## baddeleyite-type hafnium oxide, La_Hf, net spin 1 μB at charge 0 and 0 μB at charge -1
HISS results
remark: the host also self-traps holes; such values missed their lab check
vertical optical transition energy for hole ionization at q = 0: 2.91 eV